First-principles data

At the PBE+D3(BJ) level, ordered InSe0.75S0.25 (P3m1, no. 156) shows a me* of 0.08 m₀.
At the DFT (LDA) level, ordered Ga0.8Al0.2As (I-4m2, no. 119) shows a me* of 0.04 m₀.
At the DFT (PBE) level, CdZn5S3Se3 (Cm, no. 8) (under biaxial strain of -0.5% in the (001) plane) shows a me* of 0.13 m₀.
According to AM05, marcasite-type FeSe2 (Pnnm, no. 58) (remark: doubtful) has a me* of 1.24 m₀.
According to PBEsol+D3(BJ), CaI2 (Pnnm) has a me* of 0.61 m₀.
According to DFT (LDA), BN (Fmm2) (-3% uniaxial strain along [010]) has a me* of 0.45 m₀.
At the DFT (PBEsol) level, SrAl2TiO6 (R32, no. 155) (at a pressure of 5 GPa) (remark: doubtful) shows a me* of 2.74 m₀.
At the PBE+D3(BJ) level, Mg5Sn2O7 (C2/m, no. 12) (at the lattice parameters of Mg5Zn2O7) shows a me* of 0.46 m₀.
According to DFT (PBE), ordered Ga0.5Al0.5P (P-4m2, no. 115) (remark: doubtful) has a me* of 0.48 m₀.
At the r2SCAN+rVV10 level, ordered W0.75Mo0.25Te2 (P-6m2, no. 187) (remark: doubtful) shows a me* of 0.49 m₀.
According to DFT (LDA), HfPtS4 (P2/m, no. 10) (under uniaxial strain of -0.8% in the [001] direction) has a me* of 0.43 m₀.
According to r2SCAN+rVV10, ordered In0.25Ga0.75S (P3m1, no. 156) (under biaxial strain of +2% in the (0001) plane, other dimensions fixed) has a me* of 0.20 m₀.
At the DFT (PBEsol) level, Hf4CoIr3Sb4 (P-43m, no. 215) shows a me* of 1.79 m₀.
According to DFT (PBEsol), tetragonal PbTiO3 (P4mm, no. 99) (under uniaxial strain of -1.6% in the [110] direction) (remark: doubtful) has a me* of 0.86 m₀.
According to RPBE, HgMnS2 (Cm, no. 8) has a me* of 0.18 m₀.
According to DFT (PBE), chalcopyrite MgSiN2 (under uniaxial strain of +1% in the [001] direction) has a me* of 0.42 m₀.
At the DFT (PBEsol) level, ScGaNb2O8 (C222, no. 21) (remark: doubtful) shows a me* of 0.49 m₀.
According to DFT (PBE), Cs2Al2SO3 (R-3m) (+1.5% biaxial strain in the (0001) plane, other dimensions held) has a me* of 0.34 m₀.
At the DFT (LDA) level, ordered W0.75Mo0.25O3 (I4mm, no. 107) (remark: doubtful) shows a me* of 0.22 m₀.
According to DFT (PBE), ordered KTa0.5Nb0.5O3 (R3m, no. 160) (under biaxial strain of +3% in the (0001) plane) has a me* of 1.61 m₀.
According to revPBE, HfZrO4 (P21) (-1.6% biaxial strain in the (100) plane) (remark: doubtful) has a me* of 1.67 m₀.
At the DFT (r2SCAN) level, Ba2SnO4 (Pnma, no. 62) shows a me* of 0.43 m₀.
At the PBE+D3(BJ) level, BiTaC2 (R3m, no. 160) (remark: doubtful) shows a me* of 0.52 m₀.
At the DFT (PBEsol) level, ilmenite-type MnGeO3 (under uniaxial strain of +2% in the [0001] direction) shows a me* of 0.31 m₀.
At the DFT (PBEsol) level, SnWO5 (I4mm) (on the lattice of TiWO5) (remark: doubtful) shows a me* of 1.11 m₀.
According to DFT (PBEsol), CaZnSi2O6 clinopyroxene (applied [100]–[010] shear of +1.5%) has a me* of 0.40 m₀.
In experiments on unstrained KTaO3 (perovskite, Pm-3m), the electron mass is 0.8 m_e (density-of-states, Seebeck coefficient). According to SCAN, KTaO3 (Pm-3m, no. 221) (under biaxial strain of -3.6% in the (001) plane, other dimensions fixed) has a me* of 0.40 m₀.
At the GLLB-SC level, Cs2LiIrC6N6 (Fm-3m, no. 225) shows a me* of 1.55 m₀.
At the DFT (PBEsol) level, CdSbScS4 (I-4) shows a me* of 0.61 m₀.
According to DFT (PBE), ZrSiC2 (R3m, no. 160) (under uniaxial strain of +1.6% in the [0001] direction) has a me* of 0.49 m₀.
In experiments on unstrained SiC (phase not stated), the electron mass is 0.6 m_e (mean value). At the GFN1-xTB (tight binding) level, 21R-SiC (R3m, no. 160) (under biaxial strain of +1.6% in the (0001) plane, other dimensions fixed) shows a me* of 0.58 m₀.
At the DFT (PBEsol) level, a 2D form of YBiTa2O4S4 (remark: doubtful) shows a me* of 1.02 m₀.